compound; space group; system; functional; remark; result
TaW2Mo2; R-3m; (10-11) surface, 11.2 Å film; HISS; -; average DOS within approximately ±0.2 eV of the Fermi level 0.487 states/eV per atom
tetragonal CuPd2Sc3; P4/mmm; -; r²SCAN; -; average DOS within approximately ±0.2 eV of the Fermi level 0.621 states/eV per atom
InMgNi2; -; (10-10) thin film, with a thickness of about 11 Å, orientation given in the ordered crystal's own axes; BEEF-vdW; -; average DOS within approximately ±0.2 eV of the Fermi level 0.686 states/eV per atom
(110)-oriented tetragonal CN3Nb2Ti2 surface; P4mm; d_slab = 10.8 Å; rev-vdW-DF2; -; average DOS within approximately ±0.2 eV of the Fermi level 0.419 states/eV per atom
(100)-oriented tetragonal Au3Ni4 surface; I4/mmm; d_slab = 5.5 Å; HSE06; doubtful: the cells may be in different spin or electronic states, so their differences needn't come from the stated change; "average DOS within approximately ±0.2 eV of the Fermi level 0.262 states/eV per atom; spin polarization around the Fermi energy -3.47 %; largest on-site spin moment 1.188 μB"
tetragonal ordered IrIn0.5Ga0.5; P4/mmm; -; r²SCAN; -; "average DOS within approximately ±0.2 eV of the Fermi level 0.297 states/eV per atom; average band velocity magnitude at EF 8.131 10⁵ m/s"
tetragonal Pd5SnTe2; I4/mmm; 2D slab, 1 layer thick; r²SCAN+D3(BJ); -; average DOS within approximately ±0.2 eV of the Fermi level 0.403 states/eV per atom
(100)-oriented orthorhombic Ag4ScY surface; Cmmm; d_slab = 7.6 Å; r²SCAN; -; average DOS within approximately ±0.2 eV of the Fermi level 0.727 states/eV per atom